SrLaGa<sub>4</sub> (I-4m2) by HISS -> calculated energy gap 0.0 eV
Mo<sub>2</sub>GaC (R3m) by DFT-HSE06 -> V/N 13 Å³/atom
VCo3 (Pm-3m) by r2SCAN+rVV10 -> electronic density of states near the Fermi level (within about 0.4 eV) 0.783 states/eV per atom
AgCu<sub>2</sub>PS<sub>4</sub> (Pmn2<sub>1</sub>), -0.8% (001) biaxial strain by B3PW91 -> calculated minimum direct band gap 2.982 eV
Ta3NbW2Ru2 (Pmm2) by PET-OMat-S (machine-learned potential) (remark: without LO-TO splitting) -> highest-frequency Γ mode without LO–TO splitting 238 1/cm
In<sub>3</sub>SeS (P2/m) by HISS -> electronic density of states near the Fermi level (within about 0.4 eV) 0.141 states/eV per atom, excess enthalpy over a mechanical mixture of R-3m In<sub>3</sub>Se<sub>2</sub> and R-3m In<sub>3</sub>S<sub>2</sub> 5.278 meV per atom
HfZrV<sub>2</sub>Ge<sub>2</sub> (I4mm) by DFT-PBEsol (remark: without LO-TO splitting) -> highest-frequency Γ mode without LO–TO splitting 293 1/cm
Cs<sub>2</sub>Li<sub>4</sub>Br<sub>3</sub>Cl<sub>3</sub> (I222) by LAK -> heat of formation -2.1 eV atom⁻¹
CdHgTe<sub>2</sub> (P-4m2) by DFT-PBEsol -> directionally averaged lattice thermal conductivity κ<sub>L</sub> at 300 K 1.900 W m-1 K-1, phonon thermal conductivity κ<sub>ph</sub> in the plane normal to c at 300 K 1.988 W m-1 K-1, mean phonon thermal conductivity κ<sub>ph</sub> at 300 K, excluding phonon-isotope scattering 1.909 W m-1 K-1
BaLa<sub>3</sub>Al<sub>8</sub> (P3m1) by DFT-r2SCAN -> ρ<sub>calc</sub> 4.587 g/cc, mean nearest-neighbor separation 3.029 Å, unit-cell edge length a 5.828 Å, c lattice constant 9.476 Å, average of the 16 shortest interatomic distances from the Ba site 3.470 Å
Cd<sub>3</sub>ZnS<sub>3</sub>Te (Pm), ε<sub>biax</sub> = +1% in the (010) plane, all other strains zero by GLLB-SC -> calculated minimum direct band gap 1.494 eV
Pd<sub>2</sub>CuSn<sub>4</sub> (R-3m), -0.8% (10-10) biaxial strain by DFT-PBEsol (remark: without LO-TO splitting) -> highest-frequency Γ mode without LO–TO splitting 230 1/cm
LaPt<sub>2</sub>Si (R-3m) by DFT-HSE06 -> electronic density of states near the Fermi level (within about 0.2 eV) 0.344 states/eV per atom, average band velocity magnitude at E<sub>F</sub> 7.734 10⁵ m/s
Ga3AlBAs5 (Imm2) by DFT-PBEsol (remark: without LO-TO splitting) -> highest-frequency Γ mode without LO–TO splitting 565 1/cm
Sc<sub>2</sub>SiO<sub>5</sub> (I4<sub>1</sub>/amd) by DFT-r2SCAN -> calculated energy gap 3.2 eV
Hg<sub>3</sub>Zn<sub>2</sub>S<sub>4</sub>Te (R3m) by PET-MAD-S 1.6 (machine-learned potential) -> C<sub>44</sub> 14.94 GPa, Voigt-Reuss-Hill Poisson ratio ν<sub>VRH</sub> 0.358, polycrystalline longitudinal sound velocity 3.487 km/s, transverse wave speed c<sub>T</sub> in a polycrystalline solid 1.639 km/s, Debye characteristic temperature from elastic data 187.4 K